Calculated properties

- sapphire (Al2O3), gallium-fluorine pair (Ga(Al)–F(O)), charge 0, spin 1/2, about C1 symmetry: DD-PBE0 on HSE06 geometries (remark: this charge is never the stable one) net unpaired spin on all aluminum atoms combined 0.02 electrons, net unpaired spin on all fluorine atoms combined 0.12 electrons, net unpaired spin on all gallium atoms combined 0.48 electrons, net unpaired spin on all oxygen atoms combined 0.38 electrons
- AlN, zinc-germanium pair (Zn(Al)–Ge(Al)), charge -1, spin 1/2, about C1 symmetry: r2SCAN on HSE06 geometries (remark: this charge is never the stable one) net unpaired spin on all aluminum atoms combined 0.17 electrons, net unpaired spin on all germanium atoms combined 0.27 electrons, net unpaired spin on all nitrogen atoms combined 0.56 electrons, net unpaired spin on all zinc atoms combined 0.00 electrons